DFT results

When Co3Zn5Pt (space group Imm2, #44) is calculated with DFT-PBEsol (remark: doubtful), the mixing enthalpy with respect to I4/mmm PtZn8 and I4/mmm PtCo8 is 15.39 meV/atom.